First-principles data

TaNO (space group C2/m), -3% uniaxial strain along [001] / r²SCAN / longest Ta–X distance (X = first-shell neighbor): 2.324 Å / average strain perpendicular to the loading direction: 0.962 %
orthorhombic TaSi (space group Pnma), under uniaxial strain of +0.5% in the [001] direction / r²SCAN / longest Ta–X distance (X = first-shell neighbor): 2.691 Å / average strain perpendicular to the loading direction: -0.159 %
Ta2O5 (space group Pmmn) / HSE / longest Ta–X distance (X = first-shell neighbor): 2.195 Å
orthorhombic Ti2TaMo3 (space group Cmmm), under uniaxial strain of +1% in the [100] direction / r²SCAN / longest Ta–X distance (X = first-shell neighbor): 2.785 Å / average strain perpendicular to the loading direction: -0.460 %